tetragonal AgCuHgGeTe4 (No. 82), antimony atom occupying a germanium lattice site (Sb_Ge), 1-in-4 replacement by r²SCAN → a-axis length 6.369 Å, cell length c 12.22 Å, mean distance between the dopant and its 4 nearest neighbours 2.861 Å, volume change per atom 1.923 %
cubic FeCo2Ga (No. 225), chromium atom occupying an iron lattice site (Cr_Fe), with 25% chromium by GGA-PBEsol → a-axis length 5.638 Å, mean distance between the dopant and its 8 nearest neighbours 2.449 Å, volume change per atom 0.076 %
Sn4Ge3Si3 (Cm), Pb substituting for Ge (site 1 of 3), 1 in 9 by GGA-PBEsol → a-axis length 7.319 Å, length of lattice vector b 4.230 Å, cell length c 17.57 Å, mean distance between the dopant and its 4 nearest neighbours 2.751 Å, volume change per atom 2.057 %
orthorhombic Ir2Si (No. 62), ruthenium atom occupying an iridium lattice site (Ru_Ir) (site 1 of 2), 1-in-16 replacement by r²SCAN → a-axis length 5.285 Å, length of lattice vector b 3.981 Å, cell length c 7.647 Å, mean distance between the dopant and its 13 nearest neighbours 2.730 Å, volume change per atom -0.280 %
famatinite (Cu3SbS4), tantalum atom occupying a copper lattice site (Ta_Cu) (site 1 of 2), 1-in-12 replacement by r²SCAN → a-axis length 5.508 Å, cell length c 10.62 Å, mean distance between the dopant and its 4 nearest neighbours 2.287 Å, volume change per atom 3.999 %
orthorhombic Nb6Mo5Ti (No. 71) by r²SCAN → a-axis length 4.555 Å, length of lattice vector b 6.463 Å, cell length c 13.69 Å, density 8.942 g/cm3, average nearest-neighbor distance 2.777 Å, average distance d_avg from Mo to the 8 nearest atoms 2.789 Å
cubic antiperovskite Ba3SnO, chlorine atom occupying an oxygen lattice site (Cl_O), 1-in-8 replacement by r²SCAN → a-axis length 5.528 Å, mean distance between the dopant and its 6 nearest neighbours 3.010 Å, volume change per atom 3.398 %
YAg2Si2 (I4/mmm), Ti substituting for Y, 1 in 5 by r²SCAN → a-axis length 4.084 Å, cell length c 10.83 Å, mean distance between the dopant and its 16 nearest neighbours 3.226 Å, volume change per atom -1.722 %
Co2AgCu (I4/mmm), Pd substituting for Cu, 1 in 9 by GGA-PBEsol → a-axis length 3.574 Å, cell length c 7.771 Å, mean distance between the dopant and its 12 nearest neighbours 2.635 Å, volume change per atom 0.882 %
magnetite (Fe3O4) (Fd-3m), P substituting for O, 3.12% P by r²SCAN → a-axis length 8.471 Å, mean distance between the dopant and its 4 nearest neighbours 2.195 Å, volume change per atom 0.728 %
tetragonal TaFePt2 (No. 123), nickel atom occupying an iron lattice site (Ni_Fe), 1-in-8 replacement by GGA-PBEsol → a-axis length 3.802 Å, cell length c 3.941 Å, mean distance between the dopant and its 12 nearest neighbours 2.733 Å, volume change per atom -0.015 %
tetragonal ordered K0.5Na0.5LiS (No. 99) by r²SCAN → a-axis length 4.165 Å, cell length c 6.854 Å